Q: What does r²SCAN give for tetragonal LiBePO4 in I-4?
A: The distance to the next valence band is 0.00 eV.

Q: What does r²SCAN+rVV10 give for K9BiP4S16 in P21212?
A: The distance to the next valence band is 0.00 eV.

Task: estimate the r²SCAN result for KInW2O8 in P-3m1.
Answer: distance to the next valence band 0.00 eV

Task: estimate the r²SCAN+rVV10 result for monoclinic Ag3SbSe2S2 in C2.
Answer: distance to the next valence band 0.15 eV

Q: What does r²SCAN give for orthorhombic ScAsTe in Pnma?
A: The distance to the next valence band is 0.00 eV.

Q: What does r²SCAN give for CdTiTeO6 in P-31c?
A: The distance to the next valence band is 0.14 eV.

Task: estimate the r²SCAN result for Rb3Na(CO3)2 in P-3m1.
Answer: distance to the next valence band 0.06 eV

Task: estimate the r²SCAN result for monoclinic ZnTeO4 in P2/c.
Answer: distance to the next valence band 0.28 eV

Task: estimate the r²SCAN result for orthorhombic Dy3NS3 in Pnma.
Answer: distance to the next valence band 0.00 eV

Task: estimate the r²SCAN result for cubic Hg3Se2F2 in I213.
Answer: distance to the next valence band 0.03 eV

Q: What does r²SCAN+rVV10 give for RbBr6Cl in P1?
A: The distance to the next valence band is 0.07 eV.

Q: What does r²SCAN give for orthorhombic In2PaVO8 in Cmmm?
A: The distance to the next valence band is 0.03 eV.

Task: estimate the r²SCAN+rVV10 result for Fr2AgBiCl6 in Fm-3m.
Answer: distance to the next valence band 0.64 eV

Task: estimate the r²SCAN+rVV10 result for monoclinic Cs2In2Bi2O in C2/m.
Answer: distance to the next valence band 0.00 eV

Q: What does r²SCAN give for Pm(SeO3)Cl in Pnma?
A: The distance to the next valence band is 0.00 eV.

Task: estimate the r²SCAN+rVV10 result for rhombohedral RbInICl in R3m.
Answer: distance to the next valence band 0.96 eV